amorphous indium gallium zinc oxide with an atomic ratio of In:Ga:Zn = 2:3:1, In atom (neighbours O at 2.07, 2.13, 2.16, 2.29, 2.34, 2.35 and 2.63 Å; nearest metal In at 3.20 Å; 5.88 Å from the defect) at an O vacancy (charge +1; the missing O was bonded to 2 In, 1 Ga and 1 Zn; nearest metals Zn at 1.6 Å, In at 1.9 Å, In at 2.4 Å, Ga at 2.6 Å and Ga at 3.7 Å); r2SCAN meta-GGA (remark: not checked against measurements; a learned potential made the glass; it may ionize in a larger cell; this method's Ga and In couplings were 30 to 70% too small in two measured radicals; the isotropic part lacks core polarization; this form is never the stable one in HSE06); ¹¹⁵In isotropic hyperfine coupling constant: 81.0 MHz; ¹¹⁵In HFCC (smallest-magnitude principal component): 80.0 MHz; intermediate-magnitude principal value of the ¹¹⁵In hyperfine tensor: 80.0 MHz; largest-magnitude eigenvalue of the In-115 hyperfine matrix: 83.0 MHz
a-InGaZnO4 (cooling rate 270 K/ps), In atom (neighbours O at 2.16, 2.17, 2.18, 2.18 and 2.24 Å; nearest metal Ga at 2.87 Å; 2.14 Å from the defect) at an O vacancy (charge +1; the missing O was bonded to 3 In and 1 Ga; nearest metals In at 1.5 Å, In at 2.1 Å, In at 2.4 Å, Ga at 2.8 Å and In at 3.6 Å); HSE06 on r2SCAN geometries (remark: not checked against measurements; a learned potential made the glass; this method's Ga and In couplings were 30 to 70% too small in two measured radicals; the isotropic part lacks core polarization; this form is never the stable one in HSE06); ¹¹⁵In isotropic hyperfine coupling constant: 2098 MHz; ¹¹⁵In HFCC (smallest-magnitude principal component): 2025 MHz; intermediate-magnitude principal value of the ¹¹⁵In hyperfine tensor: 2035 MHz; largest-magnitude eigenvalue of the In-115 hyperfine matrix: 2234 MHz
amorphous indium-zinc oxide (1:1 In:Zn), In atom (neighbours O at 2.09, 2.11, 2.18 and 2.53 Å; nearest metal Zn at 3.16 Å; 2.14 Å from the defect) with the most spin in its sphere at an O vacancy (charge +1; the missing O was bonded to 3 In and 1 Zn; nearest metals In at 2.1 Å, In at 2.5 Å, Zn at 2.6 Å, In at 2.9 Å and Zn at 3.4 Å); r2SCAN meta-GGA (remark: not checked against measurements; a learned potential made the glass; it may ionize in a larger cell; this method's Ga and In couplings were 30 to 70% too small in two measured radicals; the isotropic part lacks core polarization; this form is never the stable one in HSE06); ¹¹⁵In isotropic hyperfine coupling constant: 4023 MHz; ¹¹⁵In HFCC (smallest-magnitude principal component): 3949 MHz; intermediate-magnitude principal value of the ¹¹⁵In hyperfine tensor: 3952 MHz; largest-magnitude eigenvalue of the In-115 hyperfine matrix: 4168 MHz
amorphous In-Ga oxide (In:Ga = 1:5), In atom (neighbours O at 2.08, 2.09, 2.10, 2.31, 2.44 and 2.61 Å; nearest metal Ga at 3.11 Å; 6.82 Å from the defect) at an O vacancy holding one H (charge 0; as H on metal; the missing O was bonded to 3 Ga; nearest metals Ga at 1.6 Å, Ga at 1.9 Å, Ga at 2.3 Å, Ga at 3.4 Å and Ga at 3.6 Å); HSE06 on r2SCAN geometries (remark: not checked against measurements; a learned potential made the glass; this method's Ga and In couplings were 30 to 70% too small in two measured radicals; the isotropic part lacks core polarization; this form is never the stable one in HSE06); ¹¹⁵In isotropic hyperfine coupling constant: 55.3 MHz; ¹¹⁵In HFCC (smallest-magnitude principal component): 53.6 MHz; intermediate-magnitude principal value of the ¹¹⁵In hyperfine tensor: 53.8 MHz; largest-magnitude eigenvalue of the In-115 hyperfine matrix: 58.5 MHz
amorphous indium-gallium oxide (1:1 In:Ga), In atom (neighbours O at 2.07, 2.13, 2.14, 2.31, 2.40 and 2.44 Å; nearest metal In at 3.11 Å; 4.79 Å from the defect) at an O vacancy (charge +1; the missing O was bonded to 3 In; nearest metals In at 2.0 Å, In at 2.0 Å, In at 2.4 Å, Ga at 3.2 Å and In at 3.5 Å); r2SCAN meta-GGA (remark: not checked against measurements; a learned potential made the glass; this method's Ga and In couplings were 30 to 70% too small in two measured radicals; the isotropic part lacks core polarization; this form is never the stable one in HSE06); ¹¹⁵In isotropic hyperfine coupling constant: 124 MHz; ¹¹⁵In HFCC (smallest-magnitude principal component): 120 MHz; intermediate-magnitude principal value of the ¹¹⁵In hyperfine tensor: 120 MHz; largest-magnitude eigenvalue of the In-115 hyperfine matrix: 133 MHz
amorphous indium gallium zinc oxide with an atomic ratio of In:Ga:Zn = 1:2:1, In atom (neighbours O at 2.09, 2.13, 2.14, 2.20 and 2.27 Å; nearest metal Zn at 3.22 Å; 3.78 Å from the defect) at an O vacancy (charge +1; the missing O was bonded to 3 In and 1 Ga; nearest metals In at 2.4 Å, In at 2.4 Å, In at 2.6 Å, Ga at 2.9 Å and Zn at 3.1 Å); r2SCAN meta-GGA (remark: not checked against measurements; a learned potential made the glass; it may ionize in a larger cell; this method's Ga and In couplings were 30 to 70% too small in two measured radicals; the isotropic part lacks core polarization; this form is never the stable one in HSE06); ¹¹⁵In isotropic hyperfine coupling constant: 130 MHz; ¹¹⁵In HFCC (smallest-magnitude principal component): 129 MHz; intermediate-magnitude principal value of the ¹¹⁵In hyperfine tensor: 130 MHz; largest-magnitude eigenvalue of the In-115 hyperfine matrix: 131 MHz
amorphous indium-gallium oxide (3:1 In:Ga), In atom (neighbours O at 2.01, 2.07, 2.09 and 2.10 Å; nearest metal Ga at 3.23 Å; 4.42 Å from the defect) at an O vacancy (charge +1; the missing O was bonded to 3 In and 1 Ga; nearest metals Ga at 1.7 Å, In at 1.9 Å, In at 2.4 Å, In at 3.2 Å and Ga at 3.4 Å); HSE06 on r2SCAN geometries (remark: not checked against measurements; a learned potential made the glass; it may ionize in a larger cell; this method's Ga and In couplings were 30 to 70% too small in two measured radicals; the isotropic part lacks core polarization; this form is never the stable one in HSE06); ¹¹⁵In isotropic hyperfine coupling constant: 180 MHz; ¹¹⁵In HFCC (smallest-magnitude principal component): 174 MHz; intermediate-magnitude principal value of the ¹¹⁵In hyperfine tensor: 175 MHz; largest-magnitude eigenvalue of the In-115 hyperfine matrix: 190 MHz
amorphous indium gallium zinc oxide with an atomic ratio of In:Ga:Zn = 5:1:6, In atom (neighbours O at 2.07, 2.15, 2.17, 2.20, 2.28 and 2.30 Å; nearest metal Zn at 2.90 Å; 3.91 Å from the defect) at interstitial H (charge 0; as H on metal; nearest metals Zn at 1.6 Å, Zn at 1.8 Å, Zn at 2.4 Å, Zn at 3.2 Å and Zn at 3.3 Å); HSE06 on r2SCAN geometries (remark: a learned potential made the glass; the structure isn't a minimum in HSE06; this method's Ga and In couplings were 30 to 70% too small in two measured radicals; the isotropic part lacks core polarization; this form is never the stable one in HSE06); ¹¹⁵In isotropic hyperfine coupling constant: -48.7 MHz; ¹¹⁵In HFCC (smallest-magnitude principal component): -48.3 MHz; intermediate-magnitude principal value of the ¹¹⁵In hyperfine tensor: -48.7 MHz; largest-magnitude eigenvalue of the In-115 hyperfine matrix: -49.1 MHz